Simulation summary

HfZr2TiN4 (P-6m2), (11-20) surface, 4.6 Å film
functional: EV93
density of electronic states g(E) within roughly 0.2 eV on either side of the Fermi level: 0.651 states/eV per atom

YGeBi (Cmcm, No. 63)
functional: vdW-DF-cx
density of electronic states g(E) within roughly 0.2 eV on either side of the Fermi level: 0.384 states/eV per atom

Ag8Al (I4/mmm), (100) surface, 8.5 Å film
functional: AM05
density of electronic states g(E) within roughly 0.2 eV on either side of the Fermi level: 0.315 states/eV per atom

(101̄0) LaY₂ScIn₄ surface (R3̄m, No. 166), 7.6 Å film
functional: HSE06
density of electronic states g(E) within roughly 0.2 eV on either side of the Fermi level: 0.426 states/eV per atom

MnIr4 (I4/m), (110) surface, 12.7 Å film
functional: GGA-PBEsol
remark: not the ground state
density of electronic states g(E) within roughly 0.2 eV on either side of the Fermi level: 1.085 states/eV per atom
spin polarization ratio near the Fermi energy: 12.46 %
highest spin moment of any atom: 2.696 Bohr magnetons

(112̄0) Ni₃Ga₂Al surface (P3̄m1, No. 164), 8.1 Å film
functional: r²SCAN
density of electronic states g(E) within roughly 0.2 eV on either side of the Fermi level: 0.494 states/eV per atom

(0001) TaZn₃ surface (P6₃/mmc, No. 194), 11.1 Å film
functional: r²SCAN+SOC
density of electronic states g(E) within roughly 0.2 eV on either side of the Fermi level: 0.555 states/eV per atom

(010) WRh₅ surface (Amm2, No. 38), 5.4 Å film
functional: GGA-PBEsol
density of electronic states g(E) within roughly 0.2 eV on either side of the Fermi level: 1.570 states/eV per atom